Computed values

Sr2SnTiO6 (space group Fm-3m), at 10 GPa; DFT-PBEsol; lattice constant a 7.823 Å; calculated density 6.073 g cm⁻³; ⟨d_NN⟩ 2.090 Å; minimum distance from Sr to its nearest neighbors 2.766 Å; largest Sr–ligand distance in the first coordination shell 2.766 Å; (V − V_0)/V_0 -5.085 %
CuNi₃In₂ (space group P-6m2, no. 187), ε_biax = +1% in the (0001) plane; DFT-PBEsol; density of states N(E) averaged over approximately E_F ± 0.2 eV 0.478 states/eV per atom; total energy per atom referenced to zero strain 1.924 meV/atom
delafossite AgAlO2 (space group R-3m); DFT (LDA); static ε_r 10
α-Zn3P2 (space group P42/nmc), -2% uniaxial strain along [110]; DFT (LDA) (remark: doubtful: the gap is so narrow that the bands may be crossed or inverted); calculated bandgap 0.1 eV; vs experimental value: unstrained Zn3P2 (P42/nmc): band gap = 1.5 eV (300 K, direct)
NaLiTaNbO6 (space group R3); SevenNet-0 (machine-learned potential); V/N 12 Å^3/atom
InGaSe₃ (space group P6₃/mmc, no. 194); DFT-PBEsol; V/N 25 Å^3/atom
Cr2MoCN2 (space group Amm2), at 2 GPa; DFT-PBEsol; Fermi-level density of states 0.570 states/eV per atom
BaAl₂HfO₆ (space group R32, no. 155); MACE-MPA-0+D3(BJ) (machine-learned potential); lowest ω_opt(Γ) (< 0 if imaginary) -237.4 cm^-1
InAl3N4 (space group P3m1), at 6 GPa; DFT-PBE; ⟨ε_∞⟩ 5.213
Fe4Co3Pd (space group P4/mmm); DFT-PBEsol; V/N 12 Å^3/atom
HfWO₅ (space group I4mm, no. 107), external pressure of 9 GPa; DFT-PBE (remark: doubtful); hole effective mass (harmonic mean over directions) 1.631 mₑ
SrHgF3 (space group R3c); DFT (r2SCAN); V/N 19 Å^3/atom
ordered Sc₀.₂₅Al₀.₇₅N (space group P-43m, no. 215); SevenNet-l3i5 (machine-learned potential); V/N 12 Å^3/atom
Na2SeO4 (space group Fddd), +0.8% uniaxial strain along [001]; DFT-PBE; total energy per atom referenced to zero strain 0.183 meV/atom; uniaxial tensile stress (negative in compression) 0.612 GPa
TiTaW2 (space group P4/mmm); PW91; V/N 17 Å^3/atom
titanium disulphide (space group P-3m1, no. 164), ε_biax = +1.2% in the (0001) plane; DFT (LDA); average v_F 3.606 10⁵ m/s; total energy per atom referenced to zero strain 2.964 meV/atom; direction-averaged in-plane stress σ_ip (positive for tension) 2.243 GPa
CuMn₂AsSe₄ (space group Cm, no. 8), ε_biax = +1% in the (001) plane; DFT-PBEsol; largest atomic spin magnetic moment 3.903 μ_B; total energy per atom referenced to zero strain 0.753 meV/atom; direction-averaged in-plane stress σ_ip (positive for tension) 0.590 GPa
lithium metathioborate (space group P3m1, no. 156), uniaxial strain ∥ [0001]: +2%; GW (G₀W₀@PBE); calculated bandgap 1.9 eV
BaCaVO₄ (space group I4mm, no. 107), constrained to the SrCaVO₄ lattice; r²SCAN+rVV10; density of states N(E) averaged over approximately E_F ± 0.2 eV 0.285 states/eV per atom; spin polarization near the Fermi level 85.78 %; largest atomic spin magnetic moment 0.872 μ_B
FeB-type titanium monosilicide, uniaxial strain ∥ [001]: +2%; DFT-PBE; calculated bandgap 0.0 eV; vs experimental value: unstrained TiSi (Pnma): band gap = 0 eV (metallic, no gap)
MnCoNi2 (space group Pmmm), -3.6% uniaxial strain along [100]; revPBE; density of states N(E) averaged over approximately E_F ± 0.4 eV 1.239 states/eV per atom; largest atomic spin magnetic moment 2.714 μ_B
YScAlN₃ (space group Imm2, no. 44), ε_biax = +3.6% in the (001) plane; DFT-PBEsol; calculated bandgap 0.4 eV
TiPbS₂Se₂ (space group P3m1, no. 156), ε_biax = -0.75% in the (0001) plane; rev-vdW-DF2; V/N 23 Å^3/atom
β-ZrSi (space group Cmcm), -1.5% biaxial strain in the (010) plane; DFT (LDA); calculated bandgap 0.0 eV; vs experimental value: unstrained ZrSi (phase not stated): band gap = 0 eV (metallic, no gap)
ordered In₀.₄Ga₀.₆As (space group C2, no. 5); DFT-PBEsol; minimum distance from Ga to its nearest neighbors 2.452 Å; largest Ga–ligand distance in the first coordination shell 2.470 Å
Ga₂AlP₃ (space group P3m1, no. 156); HSE06@PBE; calculated bandgap 2.2 eV
PtAsF (space group P3m1, no. 156), external pressure of 2 GPa; hybrid DFT (HSE06); calculated bandgap 0.8 eV
Sr₂HfPbO₆ (space group P4/mmm, no. 123); HSE06@PBE; calculated bandgap 2.1 eV
ordered Sn₀.₅Ge₀.₅Te (space group Cm, no. 8); PET-OMat-S (machine-learned potential); lowest ω_opt(Γ) (< 0 if imaginary) 65.08 cm^-1
Li4GaBSb2 (space group R-3m); r²SCAN+SOC; density of states N(E) averaged over approximately E_F ± 0.4 eV 0.187 states/eV per atom
YSc2InN4 (space group Pmm2), +1% biaxial strain in the (001) plane; DFT-PBEsol; V/N 12 Å^3/atom
PtPdSe₄ (space group P2₁/c, no. 14); optB88-vdW (remark: doubtful: so small a gap may close between the k-points); calculated bandgap 0.1 eV